| crystal | space group | functional | remark | E_mix (ref. TiSi3O8 and Hf3TiO8, both Immm) [meV/atom] |
|---|---|---|---|---|
| Hf2TiSiO8 | No. 44 | r²SCAN+rVV10 | doubtful: it includes the strain energy of another functional's geometry | 59.88 |